DFT results

Formula; Symmetry; Functional; Result
tetragonal Mn4SiO10; No. 136; r2SCAN+U; bulk elastic modulus 259 GPa
IrO3F; P21/c; r2SCAN+rVV10; "density ρ 7.06 g cm⁻³; formation energy ΔEcp relative to the most competing phases 40 meV/atom; cohesive energy Ec 4.26 eV per atom; DOS at EF 0.39 per eV per atom"
Cu3Sn2O5; P21/c; r2SCAN+rVV10; "density ρ 7.38 g cm⁻³; formation energy ΔEcp relative to the most competing phases 81 meV/atom; cohesive energy Ec 4.61 eV per atom; DOS at EF 0.13 per eV per atom"
Na5Ni5Al8O24; Amm2; r2SCAN; bulk elastic modulus 103 GPa
orthorhombic ordered Cs0.5K0.5P; No. 19; r2SCAN+rVV10; bulk elastic modulus 22 GPa
cubic Nb3N4; No. 227; r2SCAN; magnetization M 0.0 Bohr magnetons per atom
trigonal Sc3BSe6; No. 157; r2SCAN+rVV10; "density ρ 4.55 g cm⁻³; formation energy ΔEcp relative to the most competing phases 126 meV/atom; cohesive energy Ec 4.92 eV per atom"
trigonal Sc3HO2S2; No. 156; r2SCAN+rVV10; magnetization M 0.0 Bohr magnetons per atom